optB86b-vdW on r2SCAN geometries run on N5 Ta4 (I4/m, tetragonal), substitutional Pt on the N site (Pt_N), the lowest of the inequivalent sites (remark: not checked against measurements) finished: solution energy of Pt relative to bulk Pt and N2 = 3.87 eV
DD-RSH-CAM run on InAl3P4 (P-43m), Ge on Al's site, an ordered alloy finished: d_NN(Ge–P) at q = -1 = 2.53 Å, Δr(Ge) from the lattice site, q = -1 = 0.03 Å
r2SCAN+rVV10 run on bilayer of GaSe-type GaInS2 (S-In-Ga-S from the bottom) on ZrS2 with its upper layer shifted 1/6 of the cell's long diagonal from AbC CbbC stacking, sites lettered from the bottom, anions in capitals, strained to a common lattice, AbC AccA is at 1/3 (remark: not checked against measurements) finished: energy relative to AbC AccA stacking = 43.99 meV per unit cell, perpendicular distance between facing atomic planes of neighbouring layers = 3.370 Å, electrostatic potential offset between vacuum plateaus (top minus bottom) = 475.1 mV
HSE06 run on adjacent substitutional hafnium (on the molybdenum site) and oxygen (on the sulfur site) in free-standing monolayer 2H-MoS2 (remark: such sites, shapes and spins missed their lab check) finished: minimum O–Mo distance for defect charge -1 = 2.04 Å, O Bader charge, charge state -1 = -1.16 e, total magnetic moment (spin only) in charge state -2 = 0.0 μ_B, minimum Hf–O distance for defect charge -2 = 2.09 Å, Hf Bader charge, charge state -2 = 2.06 e, minimum O–Mo distance for defect charge -2 = 2.04 Å
ωB97X-D3(BJ) run on metathesis reaction VCl4 + BH3 → VHCl3 + BH2Cl in the gas phase finished: length of the newly formed V–H bond in the first product = 1.58 Å, MBO(V–H) for the new bond in the first product = 0.96, q_V (Hirshfeld, product 1) = 0.35 e
rev-vdW-DF2 run on CHCHCCH(O)CH2CH2CC adsorbed on Rh(100) finished: minimum bond length from adsorbed-species carbon to surface rhodium = 1.99 Å, minimum bond length from adsorbed-species oxygen to surface rhodium = 2.08 Å, length of the longest C-C bond within the adsorbed species = 1.56 Å, length of the C–O bond in the adsorbed state = 1.44 Å
PBEsol on r2SCAN geometries run on molybdenum interstitial in hydrogenated silicon nitride glass (SiN:H), 20 at.% hydrogen, mean over cells' lowest sites (remark: not checked against measurements; the glass is a bond-switching model; this method may prefer other sites) finished: ε(2+/+) − E_v = 0.65 eV
B2GP-PLYP-D3(BJ)//ωB97X-D3(BJ) run on gaseous MnCp(C2H4)(CO)2⁺, doublet, cation of: dicarbonyl(cyclopentadienyl)(ethylene)manganese finished: E_el(sextet) − E_el(doublet) = 1.10 eV
HSE06 on r2SCAN geometries run on a-In–Ga–Zn–O with cation ratio In:Ga:Zn = 3:1:2, Ga atom (bonded to 4 O; 3.42 Å from the defect) at interstitial H (charge +1; as a hydroxyl; nearest metals Zn at 2.4 Å, Zn at 2.5 Å, Zn at 2.7 Å, Zn at 2.8 Å and Ga at 3.1 Å) (remark: such values missed their lab check; a learned potential made the glass) finished: ⁷¹Ga QCC (C_Q) = 8.5 MHz
HSE06 run on HfO2 (Pca21), F on O's site next to Zr on Hf's site, charge 0, spin 1/2, on the O site with 3 Hf at a mean 2.10 Å, about C1 symmetry, nucleus: Hf with 7 O at 2.04 to 2.26 Å, 3.48 Å from the atom with the most spin (remark: the electron may be partly the host's own) finished: Voronoi spin population of the atom = 0.007 electrons, d-projected spin magnetization within the atom's PAW sphere = 0.006 electrons
HSE06 run on 4H-SiC (P63mc, hexagonal), substitutional Mg on the Si site complexed with substitutional O on the C site (Mg_Si–O_C), 4H polytype, charge +1, spin 1/2, on the hexagonal site of C and the quasi-cubic site of Si, about C1 symmetry, nucleus: Si with 4 C at 1.85 to 1.89 Å, 1.85 Å from the atom with the most spin, the lower in isotropic coupling's size of 2 such (remark: the isotropic part lacks core polarization) finished: eigenvalue of A(²⁹Si) closest to zero = 28.2 MHz, ²⁹Si hyperfine parameter A_2 (principal values ordered by magnitude) = 28.6 MHz, ²⁹Si principal hyperfine coupling constant of largest magnitude = 29.7 MHz
HSE06 on r2SCAN geometries run on amorphous ternary oxide containing indium and gallium in a mole ratio of 3 to 1, O atom (bonded to 4 In; 2.95 Å from the defect) at an O vacancy (charge +2; the missing O was bonded to 2 In and 1 Ga; nearest metals Ga at 2.1 Å, In at 2.5 Å, In at 2.7 Å, In at 3.1 Å and In at 3.2 Å) (remark: such values missed their lab check; a learned potential made the glass; the sign means little, as η is near 1) finished: oxygen-17 quadrupolar coupling C_Q = -5.27 MHz
r2SCAN-D4/SMD//B3LYP-D4 with 12 explicit outer waters run on binding of C2H6O7P2²⁻ to [Y(H2O)8]³⁺ in water to give [Y(C2H6O7P2)(H2O)6]⁺ and 2 H2O, ligand, in any protonation state: 1-hydroxyethane-1,1-diphosphonate (remark: the same calculation in ωB97M-V/SMD missed its lab check; the method's mean absolute error on like measurements is 2.9 log units) finished: lg K for complex formation at 25 °C = 9.3
PBEsol + Kubo-Greenwood run on amorphous Ru36W24C40, melt-quenched, atoms at rest (remark: the same calculation in r2SCAN missed its lab check on glasses; some light atoms bonded to each other; not fully relaxed; a learned potential made the glass) finished: electrical resistivity in the T → 0 limit = 181 μΩ·cm
HSE06 run on Ga1 N1, substitutional Cd on the Ga site complexed with substitutional Si on the Ga site (Cd_Ga–Si_Ga), in its lowest form at each charge (remark: not checked against measurements) finished: ε(+/0) − E_v = 0.16 eV, d(E_T − E_V)/dp, +1/0 level = -4 meV/GPa, pressure coefficient of the depth of the (+1/0) charge transition level below the conduction band edge = 42 meV/GPa
r2SCAN+rVV10 run on yttrium- and chlorine-doped tetragonal ZrO2 (space group P42/nmc) with Y on 6.25% of the cation sites and Cl on 3.12% of the anion sites, stress-free, one quasi-random Zr30Y2O62Cl2 cell (remark: this method missed its lab check) finished: energy difference from the polar Pca2_1 phase, E − E(Pca2_1) = 30.9 meV per formula unit
PBEsol on r2SCAN geometries run on B2 Zr1 (P6/mmm, hexagonal), substitutional Ta on the Zr site (Ta_Zr), rich limits set by the pure elements or spontaneous vacancies, ignoring other compounds (remark: not checked against measurements; may not be converged with the cell's size) finished: defect formation energy of dissolved Ta, Zr-rich chemical potentials, bulk Ta reference = 0.90 eV, defect formation energy of dissolved Ta, B-rich chemical potentials, bulk Ta reference = -2.34 eV
optB88-vdW//rev-vdW-DF2 run on Mo(CO)6 adsorbed on Mo/Si-terminated tetragonal MoSi2(110) (remark: the same calculation in rev-vdW-DF2 missed its lab check on binding energies) finished: Gibbs free energy change on adsorption (harmonic) at 200 °C and 10 Pa = 0.17 eV, Gibbs free energy change on adsorption (harmonic) at 300 °C and 10 Pa = 0.46 eV, Gibbs free energy change on adsorption (harmonic) at 400 °C and 10 Pa = 0.73 eV
TASK on r2SCAN+rVV10 geometries run on orthorhombic (Pca2_1) Hf0.5Zr0.5O2(001) ferroelectric capacitor with Mo(110) electrodes at zero bias, 8 cation planes thick, ordered alloy, bcc Mo strained to fit the film, abrupt single-domain model, polarization counted from cubic fluorite, with Pt in place of the metal of the electrode's first plane at its top interface, polarized away from the top interface (remark: not checked against measurements; an electrode reconstructed) finished: out-of-plane electric field in the film (negative when opposite to the polarization) = -4.5 MV/cm
transition-state theory on r2SCAN+rVV10 run on SnO2 (amorphous), reaction Sn-O + HBr → Sn-Br + H-O of one molecule with one Sn-O bond, at one 2.05 Å bond picked as typical, with the attacked Sn bonded to 6 O, and the leaving O to 3 Sn at angles of 102° and 130° to the bond (remark: not checked against measurements; a learned potential made the glass; other bonds change too; may be several orders of magnitude too high; the search is unsure in glasses with a metal; includes a lasting rearrangement of the glass; no tunnelling or back reaction) finished: log₁₀ of the pseudo-first-order rate constant per bond in s⁻¹, in equilibrium with gas at 1 bar and 25 °C = -79.4
r2SCAN ΔSCF on HSE06 geometries run on amorphous Al2O3 layer on a bixbyite-structured In2O3(001) substrate, O atom (bonded to 2 Al at 1.85 to 2.01 Å and 2 In at 2.24 to 2.37 Å; 1.9 Å from the defect's centre; 0.4 Å into the amorphous Al2O3 from the interface) at an O vacancy (charge +2; 0.1 Å into the amorphous Al2O3 from the interface) in a stack (remark: atoms' shifts narrowly missed their lab check; one small model of the interface; includes a wider rearrangement of the stack; includes this model's interface dipole) finished: core-level O 1s binding-energy shift (relative to the mean line inside the bixbyite In2O3 without the defect) = 1.90 eV
r2SCAN molecular dynamics run on B1 N1, knocked-on boron atom, hexagonal BN structure, bonded to 3 N, 192-atom cell at 0 K, at r2SCAN+rVV10's lattice, kicked along [0.37 -1 0.63 0.62], 58° from pointing at a bonded neighbour, on a line that passes 0.6 Å from the N atom 4.1 Å ahead, one trajectory after a recoil of 39.1 eV finished: residual B vacancy count = 1, residual N vacancy count = 0.00, residual misplaced atom count (interstitial, shifted or anti-site) = 1, number of atoms that replaced another atom of the same element = 0.00, final PKA displacement = 5.9 Å
ωB97X-D3(BJ) run on gaseous WCl4(OiPr)2⁻, doublet, anion of: tetrachlorodiisopropoxotungsten finished: widest angle at tungsten between W–Cl and W–O bonds = 95 degrees, oxygen–tungsten–oxygen angle = 167 degrees
r2SCAN run on amorphous In-Ga oxide (In:Ga = 1:1), H atom (of a hydroxyl; nearest O at 0.971 and 1.90 Å; its O has Ga at 1.99 Å (which has 5 O), In at 2.29 Å (6 O)) at interstitial H (charge -1; as a hydroxyl; nearest metals Ga at 2.4 Å, In at 2.5 Å, In at 2.6 Å, Ga at 3.1 Å and In at 3.2 Å) (remark: such values missed their lab check, which had only other elements; a learned potential made the glass; metals trap two of the electrons, and in HSE06 such forms are almost never as stable as charge +1; includes a lasting rearrangement of the glass) finished: C_Q(²H) = 0.274 MHz, EFG asymmetry parameter η = 0.02